According to DFT (r2SCAN), orthorhombic dysprosium aluminum sulfide Dy$_2$AlS (space group Cmcm) has a formation energy per atom of -1.38 eV per atom.
At the r2SCAN+rVV10 level, SmAg3Se3 (space group R-3) shows a formation energy per atom of -0.85 eV per atom.
At the DFT (r2SCAN) level, cubic iron aluminum silicide Fe$_2$Al$_3$Si(1 0 0) (space group Fd$\bar{3}$m) shows a surface formation energy of 1.69 J/m^2.
According to r2SCAN+rVV10, Cd2SiS4 (space group I-42m) has a formation energy per atom of -0.79 eV per atom.
At the DFT (r2SCAN) level, TiNb2N (space group P4/nmm) shows a formation energy per atom of -0.85 eV per atom.
At the HSE06+D3 level, Zn3BeSe4 (space group I-42m) shows a total magnetic moment per atom of 0.00 Bohr magnetons per atom.
At the r2SCAN+rVV10 level, rhombohedral bismuth magnesium iron oxide BiMg$_2$FeO$_6$ (space group R3) shows a shear modulus μ of 79 GPa and a modulus of elasticity in tension of 202 GPa.
According to r2SCAN+rVV10, trigonal lanthanum yttrium oxide La$_2$YO$_3$(10$\bar{1}$2) (space group P$\bar{3}$m1) has an E$_{vac}$ − E$_F$ of 2.67 eV.